DFT results

* Rb2HfO3 (space group No. 63): r²SCAN0 computed direct gap E_g^dir 6.24 eV, theoretical density 5.75 g/cm³, signed distance to the hull of all other phases (positive above) -48 meV per atom
* NaBiPd2F8 (space group No. 97): HSE06 computed direct gap E_g^dir 3.24 eV